Fe2Nb2Y in I4/mmm, #139 by r2SCAN → electrons per atom (filled shells, Y 4d) 2.0, band centre from the Fermi level (filled shells, Y 4d) -1.91 eV, electrons per atom (filled shells, Nb 4d) 4.4, band centre from the Fermi level (filled shells, Nb 4d) -1.99 eV, electrons per atom (filled shells, Fe 3d) 6.8, band centre from the Fermi level (filled shells, Fe 3d) -1.97 eV
Ti2La3O7 in Fmmm, #69 by r²SCAN+U → bulk modulus 167 GPa
In5PtPdBa in Imm2, #44 by r2SCAN → interband ε2 (0.5 eV) 36, interband ε2 (0.75 eV) 40, interband ε2 (1 eV) 46, interband ε2 (1.25 eV) 45, interband ε2 (1.5 eV) 37, interband ε2 (2 eV) 18
MoSc6O12 in R-3, #148 by r2SCAN → elastic constant (C11) 272 GPa, elastic constant (C12) 139 GPa, elastic constant (C13) 117 GPa, elastic constant (C33) 323 GPa, elastic constant (C44) 97.6 GPa, elastic constant (C14) -20.2 GPa
Al2Ir2NiFeZr2 in P-4m2, #115 by r2SCAN → field gradient Vzz (Zr) 0.68 ×10²¹ V/m², field gradient's asymmetry (Zr) 0.70, quadrupole coupling size (Zr) 2.88 MHz, highest NQR line (Zr) 0.802 MHz, field gradient Vzz (Fe) 0.22 ×10²¹ V/m², field gradient's asymmetry (Fe) 0.00
In2ScY in Pmmm, #47 by r2SCAN → elastic constant (C44) 56.3 GPa, elastic constant (C55) 46.1 GPa, elastic constant (C66) 52.7 GPa
HfLa3N4 in Pmn21, #31 by r2SCAN → states at the Fermi level 0.20 per eV per atom
SnRu5Ta4 in P4/mmm, #123 by r2SCAN → formation energy -0.30 eV per atom
schmitterite (UTeO5) in Pbcm, #57 by r²SCAN+rVV10 → mean electron effective mass 10.00 electron masses
Y3Au2Cd3 in P-62m by r2SCAN → nearest neighbours (Y–Au) 2.98 Å, nearest neighbours (Cd–Cd) 3.00 Å
PaBiK2O6 in Fm-3m, #225 by r2SCAN → distance to the next valence band 0.00 eV
PtCr3V4 in P4/mmm, #123 by r2SCAN → mean Bader charge (V) 0.69 e, mean Bader charge (Cr) -0.22 e, mean Bader charge (Pt) -2.09 e
PbKCsSe2 in C2/m, #12 by r²SCAN+rVV10 → energy above hull 89 meV/atom, cohesive energy 3.05 eV/atom, density 4.57 g/cm³, formation energy with spin-orbit coupling -0.990 eV/atom
UScKSe5 in Cmcm, #63 by r²SCAN+rVV10 → formation energy -1.56 eV per atom
Y3NiPd2In3 in P-62m by r2SCAN → electrons per atom (filled shells, In 5s) 1.1, band centre from the Fermi level (filled shells, In 5s) -5.79 eV, electrons per atom (filled shells, In 5p) 2.3, band centre from the Fermi level (filled shells, In 5p) -2.44 eV
C8N2F4 in P212121 by r²SCAN+rVV10 → formation energy -0.33 eV per atom
GaAg3Br2F6 in C2/m, #12 by r2SCAN → electrons per atom (filled shells, Ag 4d) 9.6, band centre from the Fermi level (filled shells, Ag 4d) -2.53 eV, electrons per atom (filled shells, Ga 4s) 0.4, band centre from the Fermi level (filled shells, Ga 4s) -6.44 eV, electrons per atom (filled shells, Ga 4p) 0.5, band centre from the Fermi level (filled shells, Ga 4p) -4.43 eV
K4PtO4 in C2/m by r2SCAN → hole mass (along a) 17 m_e, hole mass (along b) 29 m_e
Pr7Ni2Si5 in Pnma by r2SCAN → electrons per atom (filled shells, Pr 5d) 2.2, band centre from the Fermi level (filled shells, Pr 5d) -1.81 eV, electrons per atom (filled shells, Ni 3d) 8.8, band centre from the Fermi level (filled shells, Ni 3d) -1.94 eV, electrons per atom (filled shells, Si 3p) 3.1, band centre from the Fermi level (filled shells, Si 3p) -2.04 eV
YFeSn3 in Cmmm by r2SCAN → largest spin moment within a sphere 2.26 μB
GaLiH3 in P21/c, #14 by r2SCAN → energy above hull 20 meV/atom, cohesive energy 2.46 eV/atom, density 2.26 g/cm³
NbTiTe4 in C2/m, #12 by r²SCAN+rVV10 → mean Bader basin volume (Ti) 10.9 Å³, mean Bader basin volume (Nb) 15.5 Å³, mean Bader basin volume (Te) 34.2 Å³
La2Cu5Al5 in Pmmm by r2SCAN → bulk modulus 101 GPa
Mn4ZnMgS8 in I-4m2, #119 by r²SCAN with spin–orbit coupling → magnetic anisotropy constant -0.70 MJ/m³, magnetic anisotropy energy -0.29 meV per magnetic atom
SnInLiF6 in P-31c, #163 by r²SCAN with spin–orbit coupling → valence spin splitting 0.00 meV, valence spin splitting coefficient α 0.00 eV Å, conduction spin splitting 0.00 meV, conduction spin splitting coefficient α 0.00 eV Å
K3PuZr2Te6 in C2/m by r²SCAN+rVV10 → field gradient Vzz (Zr) -2.65 ×10²¹ V/m², field gradient's asymmetry (Zr) 0.07, quadrupole coupling size (Zr) 11.3 MHz, highest NQR line (Zr) 3.38 MHz
FeBa3O4 in R-3c, #167 by HSE06 → computed band gap 3.32 eV
TbAuSn in P63mc by r2SCAN → formation energy -0.93 eV per atom
AlPd3La2Ge4 in P-4m2, #115 by r2SCAN → states at the Fermi level 0.36 per eV per atom
Sc2Fe3Si in R-3m by r2SCAN → plasma frequency 2.27 eV, rms Fermi velocity 2.24 ×10⁵ m/s, resistivity times mean free path 23.7 ×10⁻¹⁶ Ω m², lowest plasma frequency 2.27 eV, highest plasma frequency 2.28 eV, resistivity times mean free path along best axis 21.8 ×10⁻¹⁶ Ω m²
ScZrInGa in P4mm by r2SCAN → shear modulus 41.0 GPa, Young's modulus 107 GPa, Poisson ratio 0.30, density 6.56 g/cm³, hydrostatic bulk modulus 89.8 GPa, universal anisotropy index 1.3
SrC8 in P6/mmm by r2SCAN → states at the Fermi level 0.22 per eV per atom